Computed values

Hf₅Sn₃ in P6₃/mcm, no. 193 by r2SCAN -> shear elastic modulus 53.9 GPa, Young's modulus E 141 GPa, ν 0.31, crystallographic density D_x 11.9 g/cm^3, bulk modulus of elasticity 121 GPa, elastic anisotropy (universal index) 0.55
Sc₇Pd₂Se₂ in Imm2, no. 44 by r2SCAN -> shear elastic modulus 38.9 GPa, Young's modulus E 101 GPa, ν 0.30, crystallographic density D_x 5.00 g/cm^3, bulk modulus of elasticity 84.4 GPa, elastic anisotropy (universal index) 0.27
CaAu₄Si₂ in Cmmm, no. 65 by r2SCAN -> shear elastic modulus 25.9 GPa, Young's modulus E 71.8 GPa, ν 0.38, crystallographic density D_x 11.3 g/cm^3, bulk modulus of elasticity 100 GPa, elastic anisotropy (universal index) 2.2
LaPd₄CuGa₂ in R-3m, no. 166 by r2SCAN -> shear elastic modulus 24.9 GPa, Young's modulus E 69.7 GPa, ν 0.40, crystallographic density D_x 9.23 g/cm^3, bulk modulus of elasticity 115 GPa, elastic anisotropy (universal index) 3.0
Na₂NiSi₄O₁₀ in P-1, no. 2 by r²SCAN+U -> shear elastic modulus 39.4 GPa, Young's modulus E 96.7 GPa, ν 0.23, crystallographic density D_x 2.92 g/cm^3, bulk modulus of elasticity 49.3 GPa, elastic anisotropy (universal index) 1.5
Ta₆WRh in Pm-3, no. 200 by r2SCAN -> shear elastic modulus 93.2 GPa, Young's modulus E 247 GPa, ν 0.32, crystallographic density D_x 16.4 g/cm^3, bulk modulus of elasticity 233 GPa, elastic anisotropy (universal index) 0.36
Zr₆RhSe₂ in P-62m, no. 189 by r2SCAN -> shear elastic modulus 64.2 GPa, Young's modulus E 165 GPa, ν 0.29, crystallographic density D_x 7.47 g/cm^3, bulk modulus of elasticity 128 GPa, elastic anisotropy (universal index) 0.05
La2Fe2GeSi in P4mm by r2SCAN -> shear elastic modulus 30.4 GPa, Young's modulus E 79.2 GPa, ν 0.30, crystallographic density D_x 6.43 g/cm^3, bulk modulus of elasticity 65.8 GPa, elastic anisotropy (universal index) 1.0
Pd6In2B in P4/mmm by r2SCAN -> shear elastic modulus 39.5 GPa, Young's modulus E 109 GPa, ν 0.38, crystallographic density D_x 10.6 g/cm^3, bulk modulus of elasticity 157 GPa, elastic anisotropy (universal index) 1.5
Ba₂HfTe₂S₂ in I4/mmm, no. 139 by r²SCAN+rVV10 -> shear elastic modulus 28.3 GPa, Young's modulus E 71.9 GPa, ν 0.27, crystallographic density D_x 5.91 g/cm^3, bulk modulus of elasticity 50.6 GPa, elastic anisotropy (universal index) 1.2
HoZn₃ in Pnma, no. 62 by r2SCAN -> shear elastic modulus 45.8 GPa, Young's modulus E 116 GPa, ν 0.27, crystallographic density D_x 8.47 g/cm^3, bulk modulus of elasticity 83.6 GPa, elastic anisotropy (universal index) 0.43
ordered Ba₀.₂₅Sr₀.₇₅S in P4/mmm, no. 123 by r²SCAN+rVV10 -> shear elastic modulus 32.7 GPa, Young's modulus E 81.0 GPa, ν 0.24, crystallographic density D_x 3.82 g/cm^3, bulk modulus of elasticity 51.8 GPa, elastic anisotropy (universal index) 0.69
Al₅O₆(BO₃) in Cmc2₁, no. 36 by r2SCAN -> shear elastic modulus 84.3 GPa, Young's modulus E 218 GPa, ν 0.29, crystallographic density D_x 2.94 g/cm^3, bulk modulus of elasticity 172 GPa, elastic anisotropy (universal index) 0.17 [experiment: shear modulus = 85 GPa (ceramic, 99% dense), Young's modulus = 214 GPa (ceramic, 99% dense), Poisson's ratio = 0.258 (ceramic, 99% dense), density = 2.92 g/cm³ (ceramic, 99% dense), bulk modulus = 148 GPa (ceramic, 99% dense)]
Sc3Ni11Ge4 in P63/mmc by r2SCAN -> shear elastic modulus 65.9 GPa, Young's modulus E 174 GPa, ν 0.32, crystallographic density D_x 7.64 g/cm^3, bulk modulus of elasticity 163 GPa, elastic anisotropy (universal index) 0.06
VMnRu₄Si₂ in R-3m, no. 166 by r2SCAN -> shear elastic modulus 127 GPa, Young's modulus E 327 GPa, ν 0.29, crystallographic density D_x 9.17 g/cm^3, bulk modulus of elasticity 262 GPa, elastic anisotropy (universal index) 0.00
La₂Pd₃PtSn₂ in P3m1, no. 156 by r2SCAN -> shear elastic modulus 34.1 GPa, Young's modulus E 91.1 GPa, ν 0.33, crystallographic density D_x 9.63 g/cm^3, bulk modulus of elasticity 87.2 GPa, elastic anisotropy (universal index) 0.26